Simulation summary

Formula & Symmetry & System & Functional & Result \\
\hline
Gd3AlO & Pm-3m & - & r2SCAN meta-GGA & ρ_calc 7.82 g/cm³; signed distance to the hull of all other phases (positive above) 20 meV atom⁻¹; cohesive energy of the solid 5.13 eV/atom; Fermi-level density of states 0.36 per eV per atom \\
rhombohedral SrSnF6 & No. 148 & - & r2SCAN meta-GGA & calculated minimum direct band gap 6.71 eV \\
ScPt2 & I41/amd & (001) surface & RPA, on RPBE's structures & RPA adsorption energy of H -0.75 eV; ΔE_ads of CO at the RPA level -1.73 eV; RPA adsorption energy of H relative to that of CO 0.98 eV \\
tetragonal Fe9Ga & No. 83 & (312) surface plane & r2SCAN meta-GGA & γ_surf 2.44 J m⁻² \\
half-Heusler TaIrSn & - & - & r2SCAN+rVV10 & ρ_calc 13.87 g/cm³; signed distance to the hull of all other phases (positive above) -167 meV atom⁻¹; cohesive energy of the solid 7.08 eV/atom \\
monoclinic Cd30SnSe21S11 & No. 8 & - & HSE06 hybrid DFT & calculated minimum direct band gap 1.44 eV \\
NaLi3WO5 & P-1 & - & HSE06 hybrid DFT & calculated band gap Eg 5.05 eV \\
orthorhombic stannous tungstate & - & (100) surface plane & r2SCAN meta-GGA & γ_surf 0.37 J m⁻² \\